Calculated properties

amorphous TiO₂ surface bearing 4.1 OH groups per nm², reaction O-H* + MoOF4 → O-MoOF3* + HF, lateral cell area 1.46 nm², under 10 Pa of gas by transition-state theory on optB88-vdW//r²SCAN+rVV10 (remark: r2SCAN+rVV10 missed its lab check on sticking probabilities; one patch of a glass that a learned potential made) → Ea(from adsorbed state, 250 °C) in the Arrhenius rate law 0.51 eV, decadic logarithm of the rate coefficient in s⁻¹ for reaction out of the adsorbed state at 250 °C 7.7, log10 kr (reverse reaction, kr in s⁻¹) at 250 °C 11.3, log10 γ (γ = reaction probability per collision) at 250 °C -0.1
amorphous Si₃N₄ with 4.3 NH₂ and 4.3 NH per 100 Å² of surface, reaction N-H* + TiCl4 → N-TiCl3* + HCl at a full inhibitor layer of acetic acid (bound by AcOH + NH2* → C2H3O2* + NH3; 4.3 per nm²), less one molecule per cell,, lateral cell area 1.16 nm², under 10 Pa of gas by transition-state theory on HSE06-D3(BJ)//r²SCAN+rVV10 (remark: not checked against measurements; its edge-sharing tetrahedra may be unusually reactive; one patch of a glass that a learned potential made; the slab has a lower form; with estimated vibrations) → Ea(from adsorbed state, 250 °C) in the Arrhenius rate law 1.32 eV, decadic logarithm of the rate coefficient in s⁻¹ for reaction out of the adsorbed state at 250 °C 0.3, log10 kr (reverse reaction, kr in s⁻¹) at 250 °C 9.6, log10 γ (γ = reaction probability per collision) at 250 °C -2.0
amorphous SiO₂ surface bearing 4.1 OH groups per nm², reaction O-H* + MoO2Cl2 → O-MoO2Cl* + HCl at a full inhibitor layer of pinacolborane (bound by HBpin + H* → BC6H12O2* + H2; 2.8 per nm²), lateral cell area 1.45 nm², under 10 Pa of gas by transition-state theory on ωB97M-V//r²SCAN+rVV10 (remark: not checked against measurements; one patch of a glass that a learned potential made; the reference layer relaxed to a lower form; the slab has a lower form; with estimated vibrations) → Ea(from adsorbed state, 400 °C) in the Arrhenius rate law 1.56 eV, decadic logarithm of the rate coefficient in s⁻¹ for reaction out of the adsorbed state at 400 °C 0.7, log10 kr (reverse reaction, kr in s⁻¹) at 400 °C 11.4, log10 γ (γ = reaction probability per collision) at 400 °C -13.0
bare W(110) surface, reaction Mo(cht)(CO)3 → C10H7MoO3* + H* (by C-H scission; Mo(cht)(CO)3 = tricarbonyl(cycloheptatriene)molybdenum) at a full inhibitor layer of aniline (bound by aniline → C6H6N* + ½ H2; 2.0 per nm²), less one molecule per cell,, lateral cell area 1.48 nm², under 10 Pa of gas by transition-state theory on r²SCAN+rVV10 (remark: not checked against measurements; with estimated vibrations) → Ea(from adsorbed state, 250 °C) in the Arrhenius rate law 0.23 eV, log10 of the prefactor of the reaction from the adsorbed state in s⁻¹ at 250 °C 13.1, decadic logarithm of the rate coefficient in s⁻¹ for reaction out of the adsorbed state at 250 °C 10.9, log10 kr (reverse reaction, kr in s⁻¹) at 250 °C 3.5, log10 γ (γ = reaction probability per collision) at 250 °C 0.0
amorphous HfO₂ surface bearing 6.7 OH groups per nm², reaction O-H* + ZrCl4 → O-ZrCl3* + HCl, lateral cell area 1.19 nm², under 10 Pa of gas by transition-state theory on optB88-vdW//r²SCAN+rVV10 (remark: r2SCAN+rVV10 missed its lab check on sticking probabilities; includes a surface proton's move; one patch of a glass that a learned potential made; with estimated vibrations) → Ea(from adsorbed state, 250 °C) in the Arrhenius rate law 0.85 eV, decadic logarithm of the rate coefficient in s⁻¹ for reaction out of the adsorbed state at 250 °C 4.7, log10 kr (reverse reaction, kr in s⁻¹) at 250 °C 10.7
clean TiN(100) surface, reaction ZrCl4 → ZrCl3* + Cl*, lateral cell area 1.16 nm², under 10 Pa of gas by transition-state theory on optB88-vdW//r²SCAN+rVV10 (remark: r2SCAN+rVV10 missed its lab check on sticking probabilities) → Ea(from adsorbed state, 250 °C) in the Arrhenius rate law 1.39 eV, decadic logarithm of the rate coefficient in s⁻¹ for reaction out of the adsorbed state at 250 °C -0.1, log10 kr (reverse reaction, kr in s⁻¹) at 250 °C 11.5, log10 of the forward turnover frequency in s⁻¹ at 250 °C, neglecting the reverse reaction -0.1
bare Ru(0001), reaction phenol → OPh* + H* (by O-H scission), 1.01 nm² cell, gas at 10 Pa by transition-state theory on r²SCAN+rVV10 (remark: this method missed its lab check on sticking probabilities) → Ea(from adsorbed state, 250 °C) in the Arrhenius rate law 0.25 eV, log10 of the prefactor of the reaction from the adsorbed state in s⁻¹ at 250 °C 12.8, decadic logarithm of the rate coefficient in s⁻¹ for reaction out of the adsorbed state at 250 °C 10.4, log10 kr (reverse reaction, kr in s⁻¹) at 250 °C 1.7, log10 γ (γ = reaction probability per collision) at 250 °C 0.0
amorphous Al₂O₃ surface bearing 7.2 OH groups per nm², reaction O-H* + MoO2Cl2 → O-MoO2Cl* + HCl at a full inhibitor layer of pyridine (bound by pyridine → pyridine*; 0.9 per nm²), lateral cell area 1.11 nm², under 10 Pa of gas by transition-state theory on r²SCAN+rVV10 (remark: not checked against measurements; one patch of a glass that a learned potential made; the slab has a lower form; with estimated vibrations) → Ea(from adsorbed state, 400 °C) in the Arrhenius rate law 0.83 eV, log10 of the prefactor of the reaction from the adsorbed state in s⁻¹ at 400 °C 13.2, decadic logarithm of the rate coefficient in s⁻¹ for reaction out of the adsorbed state at 400 °C 7.0, log10 γ (γ = reaction probability per collision) at 400 °C 0.0
bare Cu(111) surface, reaction Si(nPr)Cl3 → Si(nPr)Cl2* + Cl* (Si(nPr)Cl3 = trichloro(propyl)silane), lateral cell area 0.88 nm², under 10 Pa of gas by transition-state theory on rev-vdW-DF2//r²SCAN+rVV10 (remark: this method missed its lab check on sticking probabilities) → Ea(from adsorbed state, 250 °C) in the Arrhenius rate law 0.88 eV, decadic logarithm of the rate coefficient in s⁻¹ for reaction out of the adsorbed state at 250 °C 3.9, log10 kr (reverse reaction, kr in s⁻¹) at 250 °C -1.2, log10 of the forward turnover frequency in s⁻¹ at 250 °C, neglecting the reverse reaction -4.3